Simulation summary

Compound & Symmetry & Case & Theory & Result \\
\hline
wurtzite beryllium oxide & - & Sc substituting for Be & hybrid DFT (HSE06) & nearest-neighbor Sc-O distance (charge state -2) 2.00 Å; Δr(Sc) from the lattice site, q = -2 0.48 Å; nearest-neighbor Sc-O distance (charge state -3) 1.97 Å; Δr(Sc) from the lattice site, q = -3 0.48 Å; nearest-neighbor Sc-O distance (charge state -5) 1.99 Å; Δr(Sc) from the lattice site, q = -5 0.36 Å \\
HZO & P2$_1$, no. 4 & Sc substituting for Zr, alloy with an ordered atomic arrangement & hybrid DFT (HSE06) & nearest-neighbor Sc-O distance (charge state +1) 2.01 Å; Δr(Sc) from the lattice site, q = +1 0.30 Å; nearest-neighbor Sc-O distance (charge state -1) 2.06 Å; Δr(Sc) from the lattice site, q = -1 0.04 Å \\